## HfPtGa6 in R-3m, neutral Hf interstitial, 32-atom cell, from the pure elements
DFT-LDA results
remark: doubtful: it includes the strain energy of another functional's geometry
ΔEf: -0.37 eV

## Cu4Al3 in R-3, #148, Cu_Al^×, 28-atom cell, Al-rich
r²SCAN results
ΔEf: 0.31 eV